r2SCAN predicts that orthorhombic PdSi (palladium monosilicide) (Pnma, no. 62) (MnP structure with b < a < c, sheared on the (001) plane in the [010] direction, remaining stresses relaxed to zero) (remark: the structure may change to another form before the highest stress; past the first instability in r2SCAN) has an interatomic distance of the Pd-Pd neighbours stretched most by the load at 17.5% strain in shear of 3.439 Å, an interatomic distance of the Pd-Pd neighbours stretched most by the load at 21% strain in shear of 3.530 Å, an interatomic distance of the Pd-Pd neighbours stretched most by the load at 24.5% strain in shear of 3.551 Å, an interatomic distance of the Pd-Pd neighbours stretched most by the load at 26.6% strain in shear of 3.556 Å, an interatomic distance of the Pd-Pd neighbours stretched most by the load at 28% strain in shear of 3.565 Å and an interatomic distance of the Pd-Pd neighbours stretched most by the load at 29.8% strain in shear of 3.575 Å.